tetragonal Ca2PtPd3Al4 [#115], neutral Pt vacancy (VPt), calculated in a cell of 40 atoms by r²SCAN → near-Fermi-level density of states (DOS, window half-width ≈ 0.4 eV) 0.425 states/eV per atom
Pt8Ga [I4/mmm] by TASK → near-Fermi-level density of states (DOS, window half-width ≈ 0.4 eV) 0.867 states/eV per atom
monoclinic AlNbO4 (aluminium niobate) [#3] by r2SCAN+D3(BJ)-ATM → calculated maximum gap around the Fermi energy 3.772 eV, calculated energy of the lowest unoccupied state relative to the highest occupied state 3.772 eV
Na2PtI6 [R-3], sheet, 2 layers by rev-vdW-DF2 → cleavage energy 0.22 J m-2
monoclinic CuB2C8N8 (copper(II) tetracyanidoborate) [#12], sheet, 2-layer slab by r2SCAN+D3(BJ) → ionisation energy 9.20 eV
monoclinic ordered Ge2.5Si1.5C3 [#8], P-for-Ge substitution (PGe) (site 4 of 5), 1 of 15 replaced by HSE03 → near-Fermi-level density of states (DOS, window half-width ≈ 0.4 eV) 0.130 states/eV per atom
pyrite-type copper disulphide by PBEsol → near-Fermi-level density of states (DOS, window half-width ≈ 0.4 eV) 0.491 states/eV per atom
Sc3InAl2N6 [Pmmm], neutral Sc-on-In antisite, 48-atom cell, from the pure elements by HSE06 (remark: doubtful: it includes the strain energy of another functional's geometry) → formation energy E_f -5.00 eV
trigonal Y3IrRhPtZn3 [#143], Ag-for-Rh substitution (AgRh), 1 of 6 replaced by PBEsol → substitution energy E_sub 0.91 eV
Ni2AuIn4, (10-11) film, with a thickness of about 7 Å, orientation given in the ordered crystal's own axes by PBEsol → electron work function 4.11 eV
Ca2Rh6B [Fm-3m], (111) surface, 14.0 Å film by LDA → near-Fermi-level density of states (DOS, window half-width ≈ 0.2 eV) 0.800 states/eV per atom
orthorhombic MoP2 (molybdenum diphosphide) [#36], (100) surface, film 9.4 angstroms in thickness by WC → electron work function 4.36 eV